Computed values

r2SCAN run on rhombohedral LiSiNO in R3m, rhombohedral finished: isotropic average of the lattice thermal conductivity tensor at 300 K = 121.6 W m⁻¹ K⁻¹, lattice thermal conductivity perpendicular to the c axis at 300 K = 166.9 W m⁻¹ K⁻¹, κ_L,c(300 K) = 31.20 W m⁻¹ K⁻¹, κ_l,avg (300 K, no isotope scattering) = 129.2 W m⁻¹ K⁻¹
PBEsol run on CuGaSn2O6 in R3 (remark: without LO-TO splitting) finished: highest phonon wavenumber at q = 0 (without LO–TO splitting) = 609 cm^-1
GFN1-xTB (tight binding) run on tetragonal ordered AlP0.8As0.2 in I-4m2, tetragonal, at 2 GPa finished: atomic volume = 21 Å³ per atom
DD-r²SCANH run on tetragonal Cs2K2Mg4SbAs3 in I4mm, tetragonal, -0.75% biaxial strain parallel to (001) finished: calculated direct band gap = 2.156 eV
PET-MAD-S 1.6 (machine-learned potential) run on orthorhombic Cu2ZnSiS2Se2 in Fmm2, orthorhombic finished: ΔH_f = -0.6 eV atom⁻¹
LDA run on trigonal GeSi2C2Sn in P3m1, trigonal finished: atomic volume = 15 Å³ per atom
r2SCAN run on cubic Zn4Te3O in P-43m, cubic finished: calculated E_gap = 0.0 eV
TPSS run on cubic Sc2RuAl in Fm-3m, cubic finished: mean density of states in a window of roughly ±0.2 eV centred on E_F = 0.554 states/eV per atom, Fermi-surface average of v_F = 4.607 10⁵ m/s
r²SCAN+D4 run on gamma-indium monoselenide, -2% biaxial strain parallel to (0001) finished: calculated E_gap = 1.2 eV; vs experimental value: unstrained InSe (γ, R3m): band gap = 1.25 eV (single crystal, 298 K, PL peak energy, exfoliated multilayer flake about 20 nm thick, photoluminescence)
PET-MAD-S 1.6 (machine-learned potential) run on TaTiSi in I4/mmm finished: shear modulus (VRH average) = 80.21 GPa, E_Hill = 204.8 GPa, stiffness matrix element C11 = 220.3 GPa, stiffness matrix element C12 = 130.1 GPa, stiffness matrix element C13 = 93.30 GPa, stiffness matrix element C33 = 307.5 GPa
r2SCAN run on fcc aluminum, -1.2% axial strain in the [111] direction finished: phonon-limited basal-plane resistivity at 300 K = 2.100 micro-ohm cm, phonon resistivity ρ_ph parallel to c at T = 300 K = 2.180 micro-ohm cm, EPC constant λ = 0.375, mean free path of electrons at 300 K = 27.23 nm; vs experimental value: unstrained Al (Fm-3m): resistivity = 2.8 μΩ cm (bulk value), resistivity = 2.82 μΩ cm (300 K); unstrained Al (fcc, Fm-3m): electron–phonon coupling constant = 0.381 (tunnelling spectroscopy)
GAM run on rhombohedral ordered Ga0.2Al0.8Sb in R3m, rhombohedral finished: atomic volume = 31 Å³ per atom
r2SCAN run on Cs4TlBr5 in I4 (remark: doubtful) finished: direction-averaged hole mass m_h (harmonic mean) = 2.268 m₀
PBEsol run on In2AlP2As in P3m1 finished: transverse elastic wave velocity in the polycrystal = 2.777 km/s, elastic-constant Debye temperature T_D = 317.3 K
HSE06 run on tetragonal BaLaCuO4 in I4mm, tetragonal (remark: doubtful: it relaxed to a cell whose proportions differ from the given one's by over 8%) finished: calculated E_gap = 0.0 eV
PBEsol run on orthorhombic W3Pt6CoCu2 in Cmmm, orthorhombic finished: mean density of states in a window of roughly ±0.4 eV centred on E_F = 0.757 states/eV per atom, spin polarization near E_F = -36.73 %, shear modulus (VRH average) = 121.3 GPa, E_Hill = 315.2 GPa, highest Γ-point phonon frequency of the simulation cell = 231.6 cm^-1, largest local spin magnetic moment μ_spin = 1.860 μ_B